Simulation summary

crystal; case; theory; remark; energy of the initial state relative to the neutral passivated site alone and HCl in the gas [eV]; energy of the transition state relative to the neutral passivated site alone and HCl in the gas [eV]; reaction energy from separated reactants to separated products [eV]
a Si dangling bond (backed by three C) near the interface of nitrided SiO2 on the polar faces of 4H-SiC; 0.7 Å into the 4H-SiC from interface 1, the Si face, (0001), of 4H-SiC against nitrided SiO2, total charge 0, reaction: Si-H + HCl → Si-Cl + H2; r2SCAN+rVV10; "one path at one site in one model; not checked against measurements"; 1.05; 2.13; -0.74